α-quartz SiO$_{2}$ in P3$_{2}$21, $\mathrm{C_{O}}$–$\mathrm{As_{Si}}$, charge -1, atom: As with 1 C at 1.79 Å and 2 O at 1.85 to 1.89 Å, part of the defect by r²SCAN ΔSCF (remark: such values missed their lab check) => As 3d core-level shift with respect to As_Si in the +1 charge state -6.34 eV, As 3d BE shift due to initial-state effects, relative to the As-on-Si defect at q = +1 -6.33 eV, final-state contribution to the As 3d core-level shift relative to As on the Si site in charge state +1 -0.01 eV
product complex of the gas-phase reaction Si(CH3)3(OCH3) + Si(OH)(NH2)3 → Si(CH3)3(OSi(NH2)3) + CH3OH, singlet; second reactant: a molecular model of a silanol on nitride; surface modeled: silicon nitride by ωB97M-V//ωB97X-D3(BJ) (remark: not checked against measurements) => enthalpy minus the summed enthalpies of the isolated reactants, all at 298 K -52.1 kJ mol⁻¹
CH$_{3}$/C49-TiSi$_{2}$(021) (Si-terminated, a < c < b) by r²SCAN+rVV10//rev-vdW-DF2 (remark: the same calculation in rev-vdW-DF2 missed its lab check) => E$_{ad}$ (negative = bound) -2.68 eV, formation energy w.r.t. CH$_{4}$(g) + H$_{2}$(g) -0.33 eV
B1 MgO, $\mathrm{S_{O}}$ center, charge 0, atom: Mg with 5 O at 1.97 to 2.15 Å and 1 S at 2.28 Å, 2.3 Å from the defect by r²SCAN ΔSCF (remark: such values missed their lab check, which had only other elements; the frozen core may make Mg's shifts 10 to 20% too large) => Mg 2p BE shift vs. pristine crystal -0.13 eV, initial-state component of the magnesium 2p XPS chemical shift, referenced to the defect-free host 0.03 eV, screening contribution to the Mg 2p binding-energy shift with respect to the pristine crystal -0.16 eV